First-principles data

Nb2CrN3 (P-6m2, No. 187) | PET-OMat-S (machine-learned potential) | cell volume per atom: 10.3 Å³ per atom
MoPdGe (P4/nmm, No. 129) | DFT-PBEsol | density ρ: 9.776 g/cc | average nearest-neighbor distance: 2.568 angstrom | a: 3.756 angstrom | lattice parameter c: 6.621 angstrom | average distance from the Mo site to its 12 nearest neighbors: 2.738 angstrom
Ru2FeV (Fm-3m, No. 225), fixed Ru2FeSn cell | DFT-PBEsol | c12: 98.27 GPa | c44: 83.55 GPa | largest local magnetic moment (spin contribution): 3.191 Bohr magnetons | Poisson's ratio νH in the Hill approximation: 0.272 | polycrystalline longitudinal sound velocity: 5.350 km/s | speed of sound (shear waves, polycrystal): 2.996 km/s
SrGaGeH (P3m1, No. 156) | DFT-PBEsol | cell volume per atom: 18.8 Å³ per atom